Computed values

We ran r2SCAN+rVV10 on the reaction Ru(chd)(CO)3 → Ru(chd)(CO)2* + CO* (Ru(chd)(CO)3 = tricarbonyl(1,3-cyclohexadiene)ruthenium) at a full inhibitor layer of aniline (bound by aniline → C6H6N* + ½ H2; 1.9 per nm²), less one molecule per cell, on clean Ru(0001) (slab cell with a surface area of 1.57 nm²) and found that its Bader net atomic charge of the reacting C at the saddle point is 0.54 e.